## Ag₂CdSiS₂Se₂ [Fmm2, No. 42]
r2SCAN meta-GGA results
cell volume per atom: 23.9 A^3/atom

## MgZr₄InC₂ [P6̄m2, No. 187]
DFT (PBEsol) results
cell volume per atom: 18.3 A^3/atom

## KYS2 [P-3m1]
r2SCAN meta-GGA results
εs: 11.1

## Y₂Sc₂AlN₅ [R3m, No. 160]
r2SCAN meta-GGA results
calculated band gap Eg: 0.53 eV